DFT results

Pca21-phase Hf0.5Zr0.5O2 doped with 6.25% Al and 6.25% Ga (cation-site basis) and containing 3.12% compensating O vacancies (O-site basis) (fully relaxed, one Hf14Zr14Al2Ga2O62 special quasirandom structure (SQS), single-domain, x_1 along the long axis and x_3 along P, with P referenced to fluorite) was studied in HSE06 (remark: not checked against measurements; the polar phase is strongly distorted), where its piezoelectric constant e33 equals -1.37 C/m², its piezoelectric constant e31 equals -1.65 C/m², its piezoelectric constant e32 equals -1.39 C/m², its piezoelectric constant e15 equals -0.22 C/m² and its piezoelectric constant e24 equals 0.57 C/m². A Ga atom (bonded to 5 O; 3.47 Å from the defect) at an O vacancy holding one H (charge +1; as H on metal; the missing O was bonded to 3 Ga; nearest metals Ga at 1.7 Å, Ga at 2.5 Å, Ga at 2.6 Å, Ga at 3.6 Å and Ga at 3.6 Å) in non-crystalline Ga2O3 was studied in r2SCAN (remark: such values missed their lab check; a learned potential made the glass; includes a lasting rearrangement of the glass; the sign means little, as η is near 1), where its quadrupole coupling C_Q of ⁷¹Ga equals 9.9 MHz and its field-gradient asymmetry η equals 0.90. Within r2SCAN+rVV10, the short-circuited Pt/BaTiO3/Pt heterostructure (tetragonal P4mm film, all layers (001)-oriented) (16 cation planes thick, ending in TiO2 below and BaO above, fcc Pt strained to fit the film, abrupt single-domain model) (remark: not checked against measurements) is found to have a lower principal strain of the electrode to fit the film (positive if tensile) of 0.8 % and a higher principal strain of the electrode to fit the film (positive if tensile) of 0.8 %. Within r2SCAN, the Σ3 (112)[1-10] symmetric tilt grain boundary in fcc Cu (remark: this method missed its lab check) is found to have a grain boundary energy of 0.657 J/m² and an excess volume per area of 0.10 Å.